DFT results

Task: estimate the DFT-r2SCAN result for A15 chromium metal(100) (terminated by a half-occupied layer of Cr over 3 Cr).
Answer: tensile surface stress τ averaged over in-plane directions 3.1 N/m

Task: estimate the DFT-r2SCAN result for In3S4(311) [Fd-3m] (terminated by a half-occupied layer of In over 3 S).
Answer: tensile surface stress τ averaged over in-plane directions 1.2 N/m

Q: What does DFT-r2SCAN give for Ag2Al7Y3(01-12) [R-3m] (terminated by AgAl2 over Y)?
A: The tensile surface stress τ averaged over in-plane directions is 2.0 N/m.

Q: What does r²SCAN+rVV10 give for GdRbTe4(001) [P4/nbm] (terminated by a half-occupied layer of Rb over 2 Te) (remark: The ionisation energy lies outside the usual range, so it may be wrong)?
A: The tensile surface stress τ averaged over in-plane directions is -0.1 N/m.

Task: estimate the DFT-r2SCAN result for Mg2SSe(10-11) [R-3m] (terminated by a half-occupied layer of S over Mg).
Answer: tensile surface stress τ averaged over in-plane directions 0.0 N/m

Q: What does DFT-r2SCAN give for GeLaS3(010) [P2_1/c] (terminated by a half-occupied layer of S over a half-occupied layer of S, La, Ge, S, S, Ge, La and 2 S)?
A: The tensile surface stress τ averaged over in-plane directions is 0.0 N/m.

Q: What does r²SCAN+rVV10 give for BaCuSe3Y(130) [Cmcm] (terminated by Cu over Ba)?
A: The tensile surface stress τ averaged over in-plane directions is 0.7 N/m.

Task: estimate the DFT-r2SCAN result for pyrite-type lead(IV) oxide(311) (terminated by O over Pb2O2).
Answer: tensile surface stress τ averaged over in-plane directions 0.0 N/m